First-principles data

- aqueous [Sc(OH)(H2O)5]²⁺, octahedral, singlet: B3LYP-D4/C-PCM with no outer waters scandium–hydroxide bond length 1.872 Å, shortest scandium–water bond length 2.169 Å, longest Sc–OH2 bond length 2.228 Å